PBE+U run on orthorhombic Cs₂Cu₃FeO₄ (No. 72) finished: computed E_CBM − E_VBM over the mesh k-points only (may exceed the true Eg, taken as 0 if below 0.1 eV) = 0.00 eV
r2SCAN+D4 run on rhombohedral MgGa₂O₄ (magnesium gallium oxide) (No. 160) (remark: doubtful: it includes the strain energy of another functional's geometry) finished: ΔE relative to Fd3̄m = 14.97 meV atom⁻¹